Computed values

Within spin-polarised G0W0 from r2SCAN, LiCrGe<sub>2</sub>O<sub>6</sub> (space group C2/c) (start: r²SCAN) is found to have an energy of the lowest unoccupied d state above the CBM (G0W0 from r2SCAN) of 0.00 eV.
Within spin-polarised G0W0 from r2SCAN, NiGeO<sub>3</sub> (space group R-3) (start: r²SCAN) is found to have an energy of the lowest unoccupied d state above the CBM (G0W0 from r2SCAN) of 0.82 eV.